Calculated properties

Crystal & Case & Functional & Remark & Quadrupole coupling C_Q of ⁷¹Ga [MHz] & Field-gradient asymmetry η \\
\hline
amorphous Ga2O3 & Ga atom (neighbours O at 1.85, 1.91 and 1.94 Å; H at 1.58 Å; nearest metal Ga at 2.69 Å; 1.58 Å from the defect) at interstitial H (charge -1; as H on metal; nearest metals Ga at 1.6 Å, Ga at 2.1 Å, Ga at 2.8 Å, Ga at 2.8 Å and Ga at 3.5 Å) & r2SCAN & such values missed their lab check; a learned potential made the glass; usually not the lowest form at this charge & -21.6 & 0.31 \\